First-principles data

* clausthalite (PbSe), tin atom occupying a selenium lattice site: r2SCAN+rVV10 minimum Sn–Se interatomic distance in charge state +4 2.71 Å, Sn displacement from the ideal lattice site, charge state +4 2.11 Å, minimum Sn–Pb interatomic distance in charge state -1 3.02 Å, Sn displacement from the ideal lattice site, charge state -1 0.01 Å, minimum Sn–Pb interatomic distance in charge state -2 2.99 Å, Sn displacement from the ideal lattice site, charge state -2 0.01 Å